Calculated properties

We ran PET-MAD-S 1.6+D3(BJ) (machine-learned potential) on Mo4S5Se3 in P3m1 (-1% biaxial strain in the (0001) plane) and found that its volume is 18 Å³ per atom.

When ordered ReS0.5SeTe0.5 in P3m1, No. 156 is calculated with MS2 (remark: doubtful: it includes the strain energy of another functional's geometry), the formation energy is 0.0 eV per atom.